First-principles data

According to r2SCAN meta-GGA, a neutral Sb-on-In antisite (3-fold site) in InAlNSb (space group P3m1) (32-atom cell, from the pure elements) has a formation energy of 1.7 eV.
At the r2SCAN+rVV10 level, a neutral Au vacancy in RhNiAuIn (space group F-43m) (32-atom cell, from the pure elements) shows a formation energy of 1.6 eV.
At the r2SCAN meta-GGA level, a neutral Cd antisite on the Te site (site 1 of 5) in Cd5MgSTe5 (space group P3m1) (36-atom supercell, referenced to the pure elements) shows a formation energy of 3.4 eV.
According to r2SCAN meta-GGA, a neutral Cu vacancy (next to 2 Cu and 10 Pd) in Pd7Cu3 (space group C2/m) (30-atom cell, Pd-rich) has a formation energy of 1.2 eV.
At the r2SCAN+D3(BJ) level, a neutral Sb-site vacancy (site 1 of 3) in SSb (space group P-3m1) (Sb-rich case, periodic cell with 36 atoms) shows a formation energy of 1.0 eV.
At the DFT (PBEsol) level, a neutral H interstitial defect in lanthanum zinc silicide (LaZnSi) (space group I4_1md) (30-atom supercell, referenced to the pure elements) shows a formation energy of -0.9 eV.
According to optB88-vdW, a neutral Ni antisite on the Ru site in intermetallic Ru2Co3NiAl6 (space group Pmmm) (24-atom supercell, referenced to the pure elements) (remark: doubtful: it includes the strain energy of another functional's geometry) has a formation energy of 0.0 eV.
According to PET-OMat-S (machine-learned potential), neutral interstitial Sn in ordered Sn0.125Ge0.8125Si0.0625 (space group Cm) (32-atom supercell, referenced to the pure elements) (remark: doubtful: a label or description may not fit the structure that was computed) has a formation energy of 3.1 eV.
At the HSE06+D3(BJ) level, a neutral I-site vacancy (2-fold site) in AlBrI2 (space group Cm) (36-atom supercell, referenced to the pure elements) (remark: doubtful: it includes the strain energy of another functional's geometry) shows a formation energy of 4.3 eV.
At the DFT (PBEsol) level, a neutral Ge-site vacancy (site 4 of 5) in ordered Sn0.375Ge0.625 (space group Cm) (Ge-rich case, periodic cell with 32 atoms) shows a formation energy of 1.3 eV.
According to DFT (PBEsol), a neutral Te antisite on the Se site (next to 4 Zn) in Hg2Se2Te5Zn5 (space group P1) (28-atom supercell, referenced to the pure elements) has a formation energy of 0.4 eV.
According to DFT (PBEsol), a neutral S vacancy (next to 1 Mo and 2 Zr) in a sheet of ZrWMoS6 (27-atom cell, from the pure elements) has a formation energy of 2.5 eV.
According to PET-MAD-S 1.6 (machine-learned potential), a neutral H interstitial defect in intermetallic La2Pt4GaAl3 (space group P-4m2) (40-atom supercell, referenced to the pure elements) has a formation energy of 0.0 eV.
According to r2SCAN meta-GGA, a neutral Cu interstitial defect in ordered CdSe0.5Te0.5 (space group Pm) (24-atom supercell, referenced to the pure elements) has a formation energy of 1.8 eV.
According to r2SCAN meta-GGA, a neutral Rh antisite on the Y site in yttrium rhodium silicide (Y2Rh3Si) (space group P6_3/mmc) (36-atom supercell, referenced to the pure elements) has a formation energy of 1.7 eV.
At the HSE06 hybrid DFT level, a neutral Nb-site vacancy (site 2 of 3) in niobium carbide (Nb5C2) (space group P-1) (C-rich case, periodic cell with 28 atoms) (remark: doubtful: it includes the strain energy of another functional's geometry) shows a formation energy of 3.7 eV.